Computed values

Formula & Functional & Remark & Result \\
\hline
gaseous Ru(NH2NH)Cl3 & PW6B95-D3(BJ)//ωB97X-D3(BJ) & - & energy of the singlet relative to the triplet 8.5 kJ/mol; energy of the quintet relative to the triplet 43.6 kJ/mol \\
gaseous Re(CH3)Cl4 & PBE0-D3(BJ)//ωB97X-D3(BJ) & the singlet is spin-contaminated, so the true gap may be twice this; strong spin-orbit coupling is left out & energy of the singlet relative to the triplet 31.0 kJ/mol \\
gaseous MoH2(EtCp)(SiH3) & r2SCAN-D4//ωB97X-D3(BJ) & - & energy of the singlet relative to the triplet 18.2 kJ/mol \\
gaseous Ni(OOH)Cp & r2SCAN-D4//ωB97X-D3(BJ) & the singlet is spin-contaminated, so the true gap may be twice this & energy of the singlet relative to the triplet 21.1 kJ/mol \\